Simulation summary

| compound | symmetry | system | theory | remark | result |
|---|---|---|---|---|---|
| monoclinic ordered Mg0.5Zn0.5Cl2 | P2/m, #10 | sheet, 1 layer | PBE+D3(BJ) | - | conduction-band effective mass 0.49 m0 |
| rock-salt YSb | Fm-3m | neutral Li interstitial, 32-atom cell | PBEsol | - | density of states within about 0.4 eV of the Fermi energy 0.183 states/eV per atom |
| SnGeO4 | Cmmm | Sb substituting for Ge, 1 in 4 | r2SCAN+rVV10 | - | substitution energy 1.78 eV |
| monoclinic IrPtSi2 (iridium platinum silicide) | P21/m, #11 | - | PBEsol | - | density of states within about 0.2 eV of the Fermi energy 0.130 states/eV per atom |
| tetragonal Co2HfSi2 (cobalt hafnium silicide) | I4/mmm, #139 | (100) slab, 3.7 Å film | r2SCAN | - | density of states within about 0.2 eV of the Fermi energy 0.737 states/eV per atom |
| monoclinic ordered Ge0.75Si0.25 | Cm, #8 | - | r2SCAN | - | a-axis lattice constant 14.73 angstrom; unit-cell edge length b 3.952 angstrom; lattice parameter c 9.447 angstrom; theoretical density 4.638 g/cm³; nearest-neighbor distance averaged over all atoms 2.411 angstrom; lattice parameter β (conventional cell) 106.0 degrees |
| Ga4TeSeS2 | - | neutral vacancy on the sulfur sublattice (site 1 of 2) in a sheet, 32-atom cell | r2SCAN | doubtful | ionization potential 5.73 eV |
| (11-20) rhombohedral Cd2AsCl surface | R3m, #160 | 4.4 Å film | PBEsol | - | nearest-neighbor distance averaged over all atoms 2.527 angstrom; vertical distance between the film's topmost and bottommost nuclei 3.320 angstrom; closest atom–atom distance 2.509 angstrom |
| trigonal Cu2InGaO4 (copper indium gallium oxide) | P-3m1, #164 | (11-20) slab, 8.0 Å film | PBE | - | ionization potential 4.66 eV |
| rhombohedral Li3Al2 intermetallic | R-3m, #166 | (0001) slab, 14.1 Å film | PBE | - | density of states within about 0.2 eV of the Fermi energy 0.471 states/eV per atom |
| HfGeO4 | Cmmm | (100) surface, 9.9 Å film | PBE | - | nearest-neighbor distance averaged over all atoms 1.922 angstrom; vertical distance between the film's topmost and bottommost nuclei 9.200 angstrom; closest atom–atom distance 1.816 angstrom |
| (11-20) rhombohedral ordered PbSe0.5Te0.5 surface | R-3m, #166 | 6.7 Å film | PBE | doubtful: it includes the strain energy of another functional's geometry | surface formation energy 0.43 J/m² |